WTaS2Se2 [#156]
functional: PBE+D3(BJ)
formation energy: -0.8 eV/atom

TaSi4Ge5 [I-4m2]
functional: SevenNet-0 (machine-learned potential)
shear modulus (Hill average): 16.26 GPa
Young's modulus (Hill average): 46.01 GPa
elastic constant C11: 112.2 GPa
elastic constant C12: 66.94 GPa
elastic constant C13: 81.92 GPa
elastic constant C33: 133.2 GPa

cuprite (Cu2O), +2.4% biaxial strain parallel to (110), zero out-of-plane strain
functional: rigid-ion Morse (force field)
energy relative to the unstrained cell: 9.986 meV/atom
mean in-plane stress, positive in tension: 4.818 GPa

Pt2Ti2GeSi [#115], (001) in-plane biaxial strain of +1.5%
functional: PBEsol
strain normal to the (001) plane: -1.761 %

In2GaSe2S, sheet, +1.5% uniaxial strain along a shortest lattice vector
functional: PW91
ionization potential: 6.1 eV

Cs3As5O9 [#157]
functional: mBJ
theoretical band gap: 4.4 eV

Sc2YN3 [#12]
functional: SevenNet-l3i5 (machine-learned potential)
energy relative to the P2/m order: -15.69 meV/atom

GeSi5 [#156], uniaxial [0001] strain of +1%
functional: LDA
hole mass (harmonic mean over directions): 0.185 m_e

Zr2PbBaO6 [#123], uniaxial [001] strain of +0.8%
functional: PBEsol
lattice constant a: 4.157 Å
lattice constant c: 8.389 Å
density: 7.136 g/cm³
mean distance to the nearest neighbour: 2.254 Å
shortest distance from Zr to its first shell of neighbours: 2.076 Å
longest distance from Zr to its first shell of neighbours: 2.118 Å

ordered Sn0.5Ge0.5O2 [#65]
functional: PET-OMat-S (machine-learned potential)
volume: 11 Å³/atom

SbB5P6 [P-62m], at 2 GPa
functional: GFN1-xTB (tight binding)
theoretical band gap: 0.0 eV

KNaH2S2 [Pm], -1.5% biaxial strain in the (001) plane
functional: r2SCAN
static dielectric constant: 11

ordered W0.75Mo0.25O3 [#107], (001) in-plane biaxial strain of -2.4%
functional: PW91
remark: doubtful: the gap is so narrow that the bands may be inverted
hole mass (harmonic mean over directions): 1.558 m_e

Al2AgLiSi2 [#164]
functional: PBEsol
density of states within about 0.2 eV of the Fermi level: 0.168 states/eV per atom

Ta5Cr3Al2C6 [P3m1], +1.5% biaxial strain in the (0001) plane
functional: PBE
strain normal to the (0001) plane: -1.186 %

InScS3 [P63/mmc]
functional: r²SCAN+rVV10
hole mass (harmonic mean over directions): 0.332 m_e

MoWP2I2 [#26], +2% [001] uniaxial strain, lateral dimensions fixed
functional: r²SCAN+D3(BJ)
mean distance to the nearest neighbour: 2.527 Å
shortest distance from W to its first shell of neighbours: 2.425 Å
longest distance from W to its first shell of neighbours: 3.070 Å

19H-SiC [#156], (0001) in-plane biaxial strain of +1.5%
functional: Tersoff (force field)
energy relative to the unstrained cell: 8.346 meV/atom
mean in-plane stress, positive in tension: 8.375 GPa

rock-salt TiN [#225]
functional: LDA
remark: without LO-TO splitting
highest zone-center phonon: 552 cm-1

alpha-PtO2 [P-3m1], +1.2% biaxial strain in the (0001) plane
functional: PBE+D3(BJ)
remark: without LO-TO splitting
highest zone-center phonon: 547 cm-1
experiment: unstrained PtO2 (α, P-3m1): highest zone-centre phonon 560 cm⁻¹ (Eg, highest of Raman-active modes only, Raman scattering)

CrWTe4 [#187], (0001) in-plane biaxial strain of +1.2%
functional: rev-vdW-DF2
volume: 26 Å³/atom

ReWSe4 [#187]
functional: SCAN
remark: doubtful: it includes the strain energy of another functional's geometry
formation energy: -0.3 eV/atom

AlNi2O4 [#227]
functional: PBE
density of states within about 0.4 eV of the Fermi level: 0.489 states/eV per atom
spin polarisation near the Fermi level: 80.31 %
largest spin moment on one atom: 1.205 μB

FeAsCl [#31]
functional: PBEsol
remark: without LO-TO splitting
highest zone-center phonon: 377 cm-1